Calculated properties

With PBEsol, we obtain for InGa5N3As3 (Pmm2) an E_f of -0.2 eV atom⁻¹.
With HSE06+D3, we obtain for Ge2H4O2SSe (Pc) (under an applied pressure of 4 GPa) an a-axis length of 5.489 Å, a cell length b of 5.894 Å, a c lattice constant of 8.283 Å, a density ρ of 3.840 g/cm3, a mean nearest-neighbour (NN) spacing of 1.597 Å and a min. H–1NN distance of 1.502 Å.
With MACE-MPA-0 (machine-learned potential), we obtain for ZrRuSi (P-62m) (+3% uniaxial strain along [11-20]) an E_strained − E_unstrained of 9.181 meV/atom and a uniaxial stress (tension positive) of 6.067 GPa.
Calculations on TiTa4Mo (F-43m) with HSE06 yield a V/N of 18 A^3/atom.
With PET-OMat-S (machine-learned potential), we obtain for Nb2Mn4GeSi (P4/mmm) a Voigt–Reuss–Hill shear modulus of 83.11 GPa, an E_VRH of 221.2 GPa, a c11 of 312.3 GPa, a c12 of 156.8 GPa, a c13 of 157.8 GPa and a c33 of 406.9 GPa.
Calculations on HBr phase III (Cmc21) (-2.4% isotropic strain within the (001) plane) with rev-vdW-DF2 yield a reciprocal of the direction-averaged inverse hole effective mass of 1.094 mₑ, an E_strained − E_unstrained of 1.180 meV/atom and an average in-plane normal stress (+ tensile, − compressive) of -0.303 GPa.
Calculations on MnAgIn2Te4 (I-42m) (under biaxial strain of +3% in the (001) plane, other dimensions fixed) with LDA yield a DOS within ~0.2 eV of EF of 0.385 states/eV per atom, a spin polarization near the Fermi level of -60.28 % and a largest local spin magnetic moment μ_spin of 4.420 Bohr magnetons.
With r2SCAN+SOC, we obtain for In4SeS (Amm2) a DOS within ~0.2 eV of EF of 0.212 states/eV per atom.
Calculations on Co3Ge (Pm-3m) with PBEsol yield a Debye temperature from elastic wave velocities of 448.0 K.
Calculations on KSrBi (P4/nmm) with LDA yield a conduction-band effective mass of 0.16 mₑ.
With SevenNet-0 (machine-learned potential), we obtain for W6CoPtNi4 (Amm2) a V/N of 14 A^3/atom.
Calculations on IrCoAl2 (P4/mmm) with PBEsol+DMFT yield a calculated bandgap energy of 0.0 eV.